First-principles data

trigonal AsIn3P2 [P-3m1] (uniaxial [0001] strain of -1%) was studied in r2SCAN+D3(BJ), where its D(E) averaged from about 0.2 eV below to about 0.2 eV above EF equals 0.449 states/eV per atom.

tetragonal HfNiZr2 [P4/mmm] (constrained to the HfZr2Pd lattice) was studied in HISS, where its D(E) averaged from about 0.2 eV below to about 0.2 eV above EF equals 0.955 states/eV per atom and its average vF equals 2.766 10⁵ m/s.